Computed values

Task: estimate the r²SCAN result for low-temperature orthorhombic CuLa2O4 (+3% biaxial strain in the (001) plane, other dimensions held).
Answer: density of states within about 0.4 eV of the Fermi energy 0.143 states/eV per atom, energy relative to the unstrained structure 22.66 meV/atom and average in-plane stress (tensile positive) 8.573 GPa

Q: What does r²SCAN give for MgSiO3 post-perovskite (space group Cmcm) (-2% biaxial strain in the (001) plane)?
A: The median energy of optical transitions is 14.87 eV, the energy relative to the unstrained structure is 12.14 meV/atom and the average in-plane stress (tensile positive) is -11.90 GPa.

Q: What does HSE06+D3(BJ) give for C3F6 (space group P-1) (at 2 GPa) (remark: without LO-TO splitting)?
A: The highest Γ-point phonon frequency is 1867 cm^-1.

Q: What does GGA-PBEsol give for Mg3ZnHg2S4Se2 (space group P1)?
A: The directional harmonic mean hole mass ⟨1/mh*⟩⁻¹ is 0.423 mₑ.

Q: What does HSE give for Pb2Mg6Se4Te3S (space group Fmm2)?
A: The a-axis lattice constant is 8.754 Å, the b is 8.878 Å, the c-axis lattice parameter is 25.78 Å, the density ρ is 4.280 g cm⁻³, the ⟨dNN⟩ is 2.647 Å and the min. Te–1NN distance is 2.762 Å.

Q: What does r²SCAN give for PuCu2Si2 (space group I4/mmm)?
A: The ΔEf is -0.53 eV atom⁻¹.

Task: estimate the HSE06+D3(BJ) result for SSeV (space group Pm).
Answer: net spin moment 0.35 μB/atom

Q: What does DFT-LDA give for W2VTe4Se2 (space group P3m1)?
A: The net spin moment is 0.07 μB/atom.

Task: estimate the HSE result for BaLa2MgS5 (space group I4/mcm).
Answer: calculated energy band gap 2.31 eV

Task: estimate the HSE result for ordered Cd0.75Zn0.25Te (space group P-43m).
Answer: electron effective mass m* 0.11 mₑ

Task: estimate the PBE+U result for CoCuO4V (space group Cmcm).
Answer: ΔEf -1.68 eV atom⁻¹

Q: What does PET-OMat-S (machine-learned potential) give for BiCo3CuIn (space group P3m1)?
A: The incompressibility is 122 GPa.

Q: What does r²SCAN give for CoFeSn2Zr2 (space group P42_12) (remark: doubtful)?
A: The ΔEf is -0.31 eV atom⁻¹.

Q: What does TASK give for As2Ba2Hg (space group Cmc2_1) (-2.4% biaxial strain in the (001) plane, other dimensions held)?
A: The calculated energy band gap is 0.81 eV.

Task: estimate the r2SCAN+D3(BJ) result for MgSeTe5Zn5 (space group P3m1) (remark: doubtful: it includes the strain energy of another functional's geometry).
Answer: ΔEf -0.68 eV atom⁻¹

Task: estimate the r²SCAN result for Pb3Se4Sn (space group R-3m).
Answer: average volume per atom 28.9 Å³/atom

Task: estimate the DFT-LDA result for Ga2LaMgNi2 (space group P-3m1) (+2.4% biaxial strain in the (0001) plane, other dimensions held).
Answer: density of states within about 0.2 eV of the Fermi energy 0.633 states/eV per atom, energy relative to the unstrained structure 14.58 meV/atom and average in-plane stress (tensile positive) 5.577 GPa

Q: What does PET-MAD-S 1.6+D3(BJ) (machine-learned potential) give for BeCd3S2Se2 (space group R3m) (remark: without LO-TO splitting)?
A: The highest Γ-point phonon frequency is 616 cm^-1.

Task: estimate the HSE12 result for NbPdSi (space group Pnma) (+2% biaxial strain in the (001) plane).
Answer: average volume per atom 15.2 Å³/atom

Task: estimate the PET-MAD-S 1.6 (machine-learned potential) result for BaCF (space group C2/m).
Answer: ΔEf -2.19 eV atom⁻¹

Task: estimate the r2SCAN+rVV10 result for C5H5NO3S (space group P2_1/c) (at 4 GPa).
Answer: calculated energy band gap 3.11 eV

Task: estimate the GGA-PBEsol result for Au4TeO5 (space group I4mm).
Answer: ΔEf -0.19 eV atom⁻¹

Task: estimate the GGA-PBEsol result for CdCsLaSe3 (space group Cmcm).
Answer: electron effective mass m* 0.25 mₑ

Q: What does MACE-MPA-0 (machine-learned potential) give for ordered PbCdS1.5Te0.5 (space group P4mm) (remark: without LO-TO splitting)?
A: The highest Γ-point phonon frequency is 312 cm^-1.